First-principles data

| crystal | symmetry | system | theory | remark | change in the work of rigid separation from the pure host value, per tantalum atom [eV] | maximum traction under rigid separation (estimated at the r2SCAN peak-traction opening) [GPa] | relative change in peak traction compared with the pure crystal, estimated at the r2SCAN peak opening [%] |
|---|---|---|---|---|---|---|---|
| Cu | Fm-3m | cleavage along a (111) plane doped with Ta at Cu sites, tantalum sheet concentration 4.52/nm², equivalent to 1 in every 4 primitive planar cells, neutral supercell, split at an interlayer distance of 2.06 Å | r²SCAN+rVV10 on r²SCAN geometries | not checked against measurements | 0.13 | 24.8 | 3.2 |